First-principles data

Calculations on Ni (I4/mmm) with SevenNet-l3i5 (machine-learned potential) yield a highest Gamma-point phonon wavenumber of the calculated cell of 287.7 1/cm.
Calculations on Ga4TeSeS2 (Amm2) with MACE-MPA-0 (machine-learned potential) yield a highest Gamma-point phonon wavenumber of the calculated cell of 342.7 1/cm and a relative energy E_rel (reference: Fmm2 ordering) of 4.332 meV per atom.